DFT results

Within DFT (PBEsol), AgAu2CuIn2 in P3m1 is found to have an atomic volume of 17.5 Å³ per atom.